Relaxed structures from a DFT study of the ligand transfer F* + Si(CH3)3(NMe2) → NMe2* + SiF(CH3)3, which hands NMe2 to a top Sc atom (originally bonded to 5 F) on ScF3(100) at its fivefold site

They can include metastable forms and reference structures, such as a clean host or a free molecule. Learned potentials proposed many of the starting structures, and made any amorphous part.

A slab (C5F90H15NSc30Si), relaxed in r2SCAN+rVV10 with the first 35 atoms held:
142
Lattice="12.7155 0 0 0 12.7155 0 0 0 30" pbc="T T F"
F 8.837 1.39 6.002
F 1.21 3.934 6.002
F 6.298 6.477 6
F 11.379 9.02 6.001
F 3.749 11.561 6.002
Sc 8.912 1.263 7.825
Sc 1.282 3.806 7.824
Sc 6.368 6.349 7.822
Sc 11.455 8.892 7.823
Sc 3.825 11.435 7.824
F 10.866 0.598 7.906
F 0.639 1.844 7.917
F 3.237 3.141 7.907
F 5.725 4.387 7.915
F 8.323 5.684 7.906
F 10.812 6.931 7.918
F 0.694 8.227 7.902
F 3.183 9.474 7.919
F 5.78 10.771 7.904
F 8.268 12.017 7.918
F 4.487 0.663 8.087
F 6.963 1.904 8.101
F 9.573 3.205 8.089
F 12.049 4.447 8.099
F 1.943 5.748 8.091
F 4.419 6.989 8.096
F 7.029 8.292 8.088
F 9.506 9.533 8.1
F 12.117 10.835 8.087
F 1.877 12.076 8.102
Sc 0.005 0.001 8.293
Sc 5.091 2.544 8.293
Sc 10.177 5.087 8.293
Sc 2.548 7.63 8.292
Sc 7.634 10.173 8.293
F 8.974 1.179 10.046
F 1.362 3.682 9.964
F 6.441 6.228 9.966
F 11.538 8.781 9.964
F 3.909 11.302 9.962
F 12.634 0.154 10.204
F 5.002 2.693 10.204
F 10.057 5.217 10.205
F 2.456 7.779 10.206
F 7.543 10.305 10.207
Sc 1.272 3.809 11.912
F 12.059 4.412 11.916
Sc 6.364 6.344 11.916
Sc 11.456 8.895 11.913
Sc 3.829 11.43 11.91
F 1.904 12.036 11.937
F 4.423 0.643 11.967
Sc 8.91 1.26 12.045
F 6.977 1.869 12.025
F 1.884 5.734 11.981
F 4.436 6.955 11.957
F 6.97 8.267 11.992
F 9.528 9.491 11.959
F 12.067 10.818 11.986
F 9.514 3.194 12.091
F 0.69 1.897 12.205
F 3.178 3.212 12.232
F 5.758 4.437 12.193
F 8.272 5.754 12.237
F 10.858 6.987 12.166
F 0.648 8.293 12.234
F 3.224 9.521 12.206
F 5.734 10.825 12.224
F 8.31 12.048 12.216
F 10.838 0.657 12.256
Sc 5.09 2.531 12.252
Sc 10.182 5.082 12.26
Sc 2.553 7.618 12.266
Sc 7.642 10.157 12.264
Sc 0.019 12.707 12.254
F 1.089 4.007 13.964
F 6.227 6.492 13.976
F 11.338 9.053 13.977
F 3.729 11.589 13.968
F 8.825 1.333 14.101
F 5.142 2.396 14.202
F 10.321 5.051 14.213
F 2.633 7.477 14.223
F 7.723 10.001 14.221
F 0.176 12.555 14.203
F 3.126 3.193 15.889
Sc 1.253 3.832 15.866
Sc 6.344 6.347 15.884
Sc 11.452 8.915 15.886
Sc 3.831 11.428 15.875
F 10.839 0.626 16.003
Sc 8.918 1.263 16.139
F 0.681 1.945 16.114
F 5.753 4.464 16.099
F 8.225 5.735 16.06
F 10.854 7.042 16.112
F 0.61 8.274 16.063
F 3.234 9.544 16.087
F 5.699 10.795 16.079
F 8.265 12.069 16.143
F 9.509 3.187 16.182
F 6.983 8.186 16.237
F 4.445 0.559 16.259
F 6.995 1.885 16.3
Sc 5.049 2.532 16.304
F 12.122 4.408 16.337
Sc 10.175 5.102 16.33
F 1.895 5.657 16.303
F 4.498 6.936 16.327
F 9.606 9.506 16.329
Sc 7.639 10.139 16.344
F 12.085 10.752 16.282
F 1.986 12.015 16.273
Sc 0.044 12.704 16.313
Sc 2.549 7.616 16.366
H 7.448 3.661 18.044
H 6.327 0.244 18.092
H 11.215 1.915 18.062
F 4.683 2.725 18.103
H 10.398 12.133 18.093
F 0.041 0.077 18.156
F 10.075 5.265 18.168
F 2.444 7.773 18.188
F 7.496 10.149 18.186
N 9.251 1.179 18.456
H 10.095 3.116 18.73
H 8.772 11.837 18.731
C 10.401 2.074 18.767
C 9.637 12.493 18.782
C 7.458 3.447 19.114
C 6.464 0.449 19.155
H 5.524 0.855 19.534
Si 7.834 1.663 19.492
H 6.47 3.693 19.507
H 8.193 4.108 19.575
H 6.657 12.211 19.65
H 10.794 1.85 19.763
H 10.067 12.443 19.787
C 8.321 1.528 21.289
H 8.592 0.511 21.579
H 9.141 2.196 21.556
H 7.459 1.816 21.897

A slab (C5F90H15NSc30Si), relaxed in r2SCAN+rVV10 with the first 35 atoms held:
142
Lattice="12.7155 0 0 0 12.7155 0 0 0 30" pbc="T T F"
F 8.837 1.39 6.002
F 1.21 3.934 6.002
F 6.298 6.477 6
F 11.379 9.02 6.001
F 3.749 11.561 6.002
Sc 8.912 1.263 7.825
Sc 1.282 3.806 7.824
Sc 6.368 6.349 7.822
Sc 11.455 8.892 7.823
Sc 3.825 11.435 7.824
F 10.866 0.598 7.906
F 0.639 1.844 7.917
F 3.237 3.141 7.907
F 5.725 4.387 7.915
F 8.323 5.684 7.906
F 10.812 6.931 7.918
F 0.694 8.227 7.902
F 3.183 9.474 7.919
F 5.78 10.771 7.904
F 8.268 12.017 7.918
F 4.487 0.663 8.087
F 6.963 1.904 8.101
F 9.573 3.205 8.089
F 12.049 4.447 8.099
F 1.943 5.748 8.091
F 4.419 6.989 8.096
F 7.029 8.292 8.088
F 9.506 9.533 8.1
F 12.117 10.835 8.087
F 1.877 12.076 8.102
Sc 0.005 0.001 8.293
Sc 5.091 2.544 8.293
Sc 10.177 5.087 8.293
Sc 2.548 7.63 8.292
Sc 7.634 10.173 8.293
F 1.322 3.696 9.964
F 6.428 6.227 9.966
F 11.526 8.781 9.964
F 3.867 11.31 9.962
F 8.934 1.193 10.052
F 12.686 0.142 10.206
F 5.055 2.689 10.206
F 10.086 5.205 10.209
F 2.468 7.777 10.207
F 7.58 10.296 10.206
F 4.395 0.655 11.942
Sc 1.265 3.812 11.915
Sc 6.357 6.345 11.916
Sc 11.455 8.897 11.914
Sc 3.829 11.432 11.912
F 12.047 4.388 11.994
F 1.845 5.748 11.989
F 4.423 6.93 11.972
F 6.944 8.273 11.992
F 9.521 9.468 11.996
F 12.044 10.827 11.975
F 1.899 12.017 12.048
Sc 8.903 1.262 12.053
F 6.96 1.846 12.125
F 3.184 3.246 12.14
F 9.474 3.208 12.098
F 5.746 10.843 12.145
F 10.839 0.689 12.176
F 0.707 1.892 12.212
F 5.778 4.429 12.211
F 8.274 5.782 12.21
F 10.877 6.98 12.169
F 0.655 8.318 12.216
F 3.24 9.519 12.213
F 8.326 12.044 12.222
Sc 5.074 2.533 12.254
Sc 10.17 5.086 12.27
Sc 2.548 7.622 12.269
Sc 7.639 10.158 12.265
Sc 0.005 12.712 12.26
F 1.207 3.97 13.979
F 6.254 6.488 13.978
F 11.379 9.047 13.977
F 3.886 11.575 13.968
F 8.921 1.304 14.115
F 4.943 2.418 14.204
F 10.253 5.07 14.227
F 2.63 7.497 14.228
F 7.66 10.027 14.224
F 12.712 12.594 14.215
Sc 1.242 3.832 15.892
Sc 6.336 6.345 15.887
Sc 11.458 8.913 15.887
Sc 3.839 11.432 15.878
F 1.963 12.018 16.043
F 6.958 1.887 16.054
F 0.631 1.95 16.082
F 5.719 4.465 16.074
F 8.203 5.714 16.144
F 10.851 7.043 16.119
F 0.615 8.28 16.079
F 3.239 9.553 16.114
Sc 8.879 1.273 16.157
F 3.09 3.183 16.153
F 9.556 3.17 16.212
F 6.973 8.186 16.226
F 5.705 10.812 16.179
F 8.301 12.057 16.169
F 4.417 0.556 16.339
F 10.803 0.63 16.264
Sc 5.038 2.528 16.309
F 12.118 4.436 16.298
Sc 10.169 5.105 16.349
F 1.886 5.671 16.285
F 4.496 6.938 16.328
F 9.598 9.491 16.26
F 12.072 10.752 16.296
Sc 0.033 12.703 16.33
Sc 2.549 7.621 16.372
Sc 7.645 10.134 16.355
H 6.553 0.697 18.132
H 11.467 2.325 18.063
H 7.375 3.159 18.088
H 10.356 11.652 18.105
F 0.363 12.703 18.143
F 5.028 2.663 18.15
F 10.144 5.258 18.19
F 2.451 7.758 18.197
F 7.607 10.086 18.201
N 8.532 1.41 18.476
H 8.99 3.475 18.744
H 7.685 12.186 18.728
C 7.39 0.513 18.804
C 8.132 2.81 18.788
C 11.309 2.186 19.133
C 10.337 11.888 19.17
Si 9.958 0.962 19.514
H 12.248 1.827 19.558
H 11.082 3.163 19.564
H 9.593 11.239 19.636
H 11.319 11.642 19.577
H 7.033 0.711 19.82
H 7.689 2.862 19.787
C 9.492 1.137 21.312
H 8.687 0.463 21.61
H 9.209 2.156 21.58
H 10.367 0.878 21.915

A slab (C5F90H15NSc30Si), relaxed in r2SCAN+rVV10 with the first 35 atoms held:
142
Lattice="12.7155 0 0 0 12.7155 0 0 0 30" pbc="T T F"
F 8.837 1.39 6.002
F 1.21 3.934 6.002
F 6.298 6.477 6
F 11.379 9.02 6.001
F 3.749 11.561 6.002
Sc 8.912 1.263 7.825
Sc 1.282 3.806 7.824
Sc 6.368 6.349 7.822
Sc 11.455 8.892 7.823
Sc 3.825 11.435 7.824
F 10.866 0.598 7.906
F 0.639 1.844 7.917
F 3.237 3.141 7.907
F 5.725 4.387 7.915
F 8.323 5.684 7.906
F 10.812 6.931 7.918
F 0.694 8.227 7.902
F 3.183 9.474 7.919
F 5.78 10.771 7.904
F 8.268 12.017 7.918
F 4.487 0.663 8.087
F 6.963 1.904 8.101
F 9.573 3.205 8.089
F 12.049 4.447 8.099
F 1.943 5.748 8.091
F 4.419 6.989 8.096
F 7.029 8.292 8.088
F 9.506 9.533 8.1
F 12.117 10.835 8.087
F 1.877 12.076 8.102
Sc 0.005 0.001 8.293
Sc 5.091 2.544 8.293
Sc 10.177 5.087 8.293
Sc 2.548 7.63 8.292
Sc 7.634 10.173 8.293
F 1.318 3.694 9.965
F 6.427 6.226 9.966
F 11.523 8.778 9.964
F 3.864 11.311 9.962
F 8.933 1.194 10.051
F 12.694 0.147 10.206
F 5.059 2.687 10.205
F 10.09 5.206 10.21
F 2.471 7.777 10.208
F 7.585 10.295 10.205
F 4.404 0.652 11.944
Sc 1.266 3.811 11.915
Sc 6.358 6.345 11.916
Sc 11.456 8.897 11.914
Sc 3.829 11.433 11.912
F 12.051 4.397 11.998
F 1.856 5.745 11.987
F 4.428 6.939 11.976
F 6.954 8.27 11.993
F 9.524 9.477 12.002
F 12.053 10.825 11.961
Sc 8.904 1.263 12.051
F 6.963 1.853 12.13
F 3.182 3.236 12.134
F 9.482 3.206 12.096
F 5.743 10.834 12.138
F 1.902 12.026 12.057
F 10.837 0.681 12.169
F 0.698 1.895 12.221
F 5.77 4.432 12.211
F 8.273 5.774 12.208
F 10.867 6.985 12.176
F 0.653 8.309 12.213
F 3.23 9.522 12.212
F 8.317 12.047 12.222
Sc 5.075 2.534 12.257
Sc 10.17 5.086 12.27
Sc 2.549 7.622 12.269
Sc 7.639 10.158 12.265
Sc 0.004 12.711 12.26
F 1.217 3.975 13.98
F 6.258 6.486 13.979
F 11.391 9.06 13.976
F 3.897 11.569 13.97
F 8.927 1.305 14.113
F 4.936 2.423 14.206
F 10.254 5.069 14.229
F 2.63 7.501 14.229
F 7.652 10.03 14.225
F 12.699 12.578 14.213
Sc 1.243 3.831 15.891
Sc 6.337 6.346 15.887
Sc 11.46 8.916 15.885
Sc 3.838 11.431 15.879
F 6.959 1.893 16.048
F 1.963 12.024 16.034
F 0.62 1.95 16.059
F 5.711 4.469 16.08
F 8.201 5.707 16.147
F 10.844 7.047 16.116
F 0.614 8.273 16.08
F 3.232 9.556 16.123
Sc 8.881 1.275 16.152
F 3.086 3.172 16.17
F 9.563 3.17 16.212
F 6.98 8.184 16.229
F 9.6 9.499 16.247
F 5.702 10.807 16.19
F 8.295 12.06 16.167
F 4.422 0.555 16.341
F 10.8 0.624 16.267
Sc 5.038 2.528 16.314
F 12.122 4.442 16.3
Sc 10.17 5.107 16.35
F 1.895 5.667 16.281
F 4.499 6.947 16.327
F 12.078 10.749 16.317
Sc 0.032 12.703 16.327
Sc 2.549 7.62 16.373
Sc 7.645 10.136 16.356
F 0.37 0.008 18.139
H 6.569 0.679 18.109
H 11.476 2.327 18.053
H 7.384 3.164 18.067
H 10.359 11.656 18.119
F 5.039 2.656 18.155
F 10.146 5.261 18.191
F 2.45 7.749 18.199
F 7.62 10.085 18.202
N 8.536 1.415 18.471
H 8.989 3.48 18.744
H 7.703 12.188 18.737
C 7.397 0.513 18.795
C 8.131 2.815 18.778
C 11.315 2.198 19.124
C 10.348 11.901 19.181
Si 9.963 0.977 19.511
H 11.087 3.178 19.547
H 12.252 1.84 19.554
H 11.335 11.666 19.581
H 9.613 11.251 19.659
H 7.024 0.722 19.802
H 7.674 2.866 19.77
C 9.49 1.168 21.307
H 8.661 0.521 21.598
H 9.235 2.197 21.568
H 10.35 0.884 21.918

A slab (C2F89H6NSc30), relaxed in r2SCAN+rVV10 with the first 35 atoms held:
128
Lattice="12.7155 0 0 0 12.7155 0 0 0 30" pbc="T T F"
F 8.837 1.39 6.002
F 1.21 3.934 6.002
F 6.298 6.477 6
F 11.379 9.02 6.001
F 3.749 11.561 6.002
Sc 8.912 1.263 7.825
Sc 1.282 3.806 7.824
Sc 6.368 6.349 7.822
Sc 11.455 8.892 7.823
Sc 3.825 11.435 7.824
F 10.866 0.598 7.906
F 0.639 1.844 7.917
F 3.237 3.141 7.907
F 5.725 4.387 7.915
F 8.323 5.684 7.906
F 10.812 6.931 7.918
F 0.694 8.227 7.902
F 3.183 9.474 7.919
F 5.78 10.771 7.904
F 8.268 12.017 7.918
F 4.487 0.663 8.087
F 6.963 1.904 8.101
F 9.573 3.205 8.089
F 12.049 4.447 8.099
F 1.943 5.748 8.091
F 4.419 6.989 8.096
F 7.029 8.292 8.088
F 9.506 9.533 8.1
F 12.117 10.835 8.087
F 1.877 12.076 8.102
Sc 0.005 0.001 8.293
Sc 5.091 2.544 8.293
Sc 10.177 5.087 8.293
Sc 2.548 7.63 8.292
Sc 7.634 10.173 8.293
F 8.942 1.16 10.023
F 1.307 3.704 9.968
F 6.414 6.202 9.976
F 11.537 8.792 9.976
F 3.907 11.302 9.98
F 12.691 0.119 10.208
F 5.053 2.707 10.205
F 10.097 5.22 10.21
F 2.457 7.788 10.209
F 7.511 10.381 10.186
Sc 1.273 3.811 11.923
Sc 6.362 6.344 11.926
F 6.995 8.266 11.867
Sc 11.458 8.896 11.928
F 9.524 9.52 11.942
Sc 3.827 11.439 11.931
F 4.459 0.632 11.966
Sc 8.908 1.266 12.046
F 12.076 4.447 12.023
F 1.896 5.739 11.987
F 4.447 6.985 11.988
F 12.093 10.802 12.014
F 1.926 12.064 12.006
F 6.97 1.9 12.063
F 3.176 3.198 12.097
F 9.537 3.2 12.053
F 10.836 0.618 12.17
F 0.659 1.908 12.217
F 8.259 5.741 12.224
F 10.826 7.006 12.156
F 3.196 9.539 12.222
Sc 7.632 10.155 12.166
F 5.728 10.78 12.234
F 8.271 12.029 12.235
Sc 5.082 2.538 12.268
F 5.734 4.464 12.281
Sc 10.177 5.085 12.279
Sc 2.55 7.624 12.267
F 0.633 8.276 12.271
Sc 0.014 12.71 12.276
F 8.884 1.305 14.01
F 1.279 3.955 13.991
F 6.326 6.657 14.001
F 11.249 9.05 14.007
F 3.851 11.584 14.017
F 4.883 2.433 14.204
F 10.283 5.143 14.23
F 2.66 7.5 14.221
F 7.626 9.784 14.162
F 0.161 12.523 14.214
F 6.93 1.826 15.922
Sc 1.291 3.82 15.91
Sc 6.362 6.37 15.903
Sc 11.445 8.914 15.913
Sc 3.816 11.458 15.931
F 8.235 11.943 15.894
F 10.856 0.629 15.967
F 5.749 4.509 15.995
F 0.609 8.304 16.002
F 0.702 1.935 16.071
F 9.554 3.207 16.117
F 8.237 5.812 16.131
F 3.282 9.554 16.089
Sc 7.635 10.126 16.067
Sc 8.901 1.267 16.171
F 3.14 3.204 16.25
F 10.843 7.071 16.219
Sc 12.704 0.009 16.346
Sc 5.12 2.534 16.331
F 12.164 4.444 16.304
F 1.915 5.685 16.272
F 4.522 6.984 16.333
Sc 2.552 7.63 16.35
F 12.035 10.741 16.334
F 5.738 10.77 16.315
F 1.97 11.991 16.268
F 4.442 0.555 16.374
Sc 10.188 5.073 16.376
F 9.516 9.498 16.401
F 6.975 8.249 16.472
H 6.885 0.047 18.099
N 8.742 1.019 18.122
F 0.015 0.128 18.177
F 5.241 2.708 18.154
F 10.105 5.169 18.207
F 2.416 7.82 18.167
H 10.558 2.012 18.49
C 7.656 0.37 18.809
C 9.746 1.523 19.036
H 7.995 12.199 19.377
H 7.159 1.038 19.526
H 10.204 0.719 19.631
H 9.324 2.262 19.732
